{"formula": "Nb4Li3", "sg": "P6/mmm, hexagonal", "xc": "MACE-MPA-0 (machine-learned potential)", "remark": "without LO-TO splitting", "ω_max(Γ) [1/cm]": 374}
{"formula": "Ti2ZnPb", "sg": "P4/mmm", "xc": "DFT-LDA", "formation energy per atom [eV per atom]": -0.12}
{"formula": "Mg3Zn2Te5", "sg": "I-4m2, tetragonal", "xc": "DFT (PBEsol)", "lowest optical phonon frequency at Γ (imaginary shown as negative) [1/cm]": 31.71}
{"formula": "Cu3Au-type MnPt3", "case": "(111) plane strained biaxially by +1%", "xc": "DFT (PBEsol)", "lowest optical phonon frequency at Γ (imaginary shown as negative) [1/cm]": 119.4}